First-principles data

Q: What does DFT (r2SCAN) give for Cd2Si2SbP3 [C2, no. 5]?
A: The incompressibility is 72 GPa.